When hexagonal VMnAlC (P-6m2) is calculated with DFT (PBE), the density of states within about 0.4 eV of the Fermi energy is 0.736 states/eV per atom, the spin polarisation in the vicinity of the Fermi level is 4.22 % and the largest on-site spin moment is 1.308 μ_B.

When tetragonal Nb2Ti2C3N (I4/mmm) is calculated with DFT (PBEsol), the density of states within about 0.4 eV of the Fermi energy is 0.330 states/eV per atom and the energy relative to the composition-weighted average of NbTiN2 and NbTiC2 in their P4/mmm forms is -29.91 meV/atom.

We ran DFT-LDA on a neutral Hf-on-Zr antisite in Hf3Zr2N5 (R-3m) (30-atom cell) and found that its density of states within about 0.4 eV of the Fermi energy is 0.302 states/eV per atom.

We ran DFT (PBE) on a neutral N vacancy in rhombohedral TiTaCN (R3m) (simulation box of 28 atoms) and found that its density of states within about 0.4 eV of the Fermi energy is 0.372 states/eV per atom.

When a neutral Hf antisite on the Ta site (site 1 of 3) in trigonal Hf2ZrTa3N6 (P3m1) (simulation box of 48 atoms) is calculated with DFT (PBEsol), the density of states within about 0.4 eV of the Fermi energy is 0.296 states/eV per atom.

When InVP2I2 (P-6m2) is calculated with DFT-LDA, the density of states within about 0.4 eV of the Fermi energy is 0.528 states/eV per atom.

When a neutral Mn vacancy in quaternary Heusler MnFeCoSi (simulation box of 32 atoms) is calculated with DFT-LDA (remark: doubtful), the density of states within about 0.4 eV of the Fermi energy is 0.938 states/eV per atom.

When S replacing P in rhombohedral In2PSb (R3m) (substituted fraction x = 1/7) is calculated with DFT (PBE), the density of states within about 0.4 eV of the Fermi energy is 0.121 states/eV per atom.

We ran PBE+D3(BJ) on Bi substituting for Se (site 1 of 4) in TiMoS2Se2 (P3m1) (1 in 12) and found that its density of states within about 0.4 eV of the Fermi energy is 0.401 states/eV per atom.

When A15 V3Si (Pm-3n) is calculated with r2SCAN+rVV10 (remark: doubtful), the density of states within about 0.4 eV of the Fermi energy is 1.102 states/eV per atom.

We ran DFT-LDA on Nb substituting for Mo (site 1 of 3) in TiMoN2 (P-6) (16.7% Nb) and found that its density of states within about 0.4 eV of the Fermi energy is 0.194 states/eV per atom.

We ran RPBE on Ag2PbGeS4 (Aem2) and found that its density of states within about 0.4 eV of the Fermi energy is 0.122 states/eV per atom.

We ran RPBE+D3 on a neutral Au antisite on the P site in trigonal Li2AuP (P-3m1) (biaxial ε∥ = +1.2%, (0001) plane in the ordered lattice's basis, cell size 72 atoms) and found that its density of states within about 0.4 eV of the Fermi energy is 0.119 states/eV per atom.

When a two-dimensional (2D) nanosheet of tantalum(IV) sulfide is calculated with DFT (PBEsol), the density of states within about 0.4 eV of the Fermi energy is 0.440 states/eV per atom.

When cubic dipotassium hexachlorotungstate (Fm-3m) is calculated with MS2, the density of states within about 0.4 eV of the Fermi energy is 0.811 states/eV per atom.

When tetragonal ZrTaO4 (I4_1md) is calculated with DFT (PBEsol), the density of states within about 0.4 eV of the Fermi energy is 0.432 states/eV per atom.

When chromium gallium carbide MAX phase is calculated with DFT (PBEsol), the density of states within about 0.4 eV of the Fermi energy is 0.896 states/eV per atom.

When B2 LiMg is calculated with LDA (VWN), the density of states within about 0.4 eV of the Fermi energy is 0.418 states/eV per atom.

When Li substituting for Si (next to 2 Ge and 2 Si) in Si2CGe (Pmm2) (1 in 16) is calculated with r2SCAN meta-GGA, the density of states within about 0.4 eV of the Fermi energy is 0.256 states/eV per atom.

We ran PBE+rVV10L on a neutral H interstitial in MoTaS4 (P-6m2) (24-atom cell) and found that its density of states within about 0.4 eV of the Fermi energy is 0.244 states/eV per atom.

We ran DFT (PBE) on Cl replacing S (site 2 of 8) in triclinic Ta2WMoS8 (P1) (substituted fraction x = 1/16) and found that its density of states within about 0.4 eV of the Fermi energy is 0.334 states/eV per atom.

When the (11-20) facet of α-nickel monosulfide (5.1-Å-thick slab) is calculated with DFT (PBEsol), the density of states within about 0.4 eV of the Fermi energy is 0.760 states/eV per atom.

We ran r2SCAN+D3(BJ) on Cl replacing Te (next to 3 Ta) in trigonal TaW3S6Te2 (P3m1) (substituted fraction x = 1/6) and found that its density of states within about 0.4 eV of the Fermi energy is 0.158 states/eV per atom.

We ran LDA (VWN) on tetragonal Mo6IrCu (P4/mmm) and found that its density of states within about 0.4 eV of the Fermi energy is 0.849 states/eV per atom.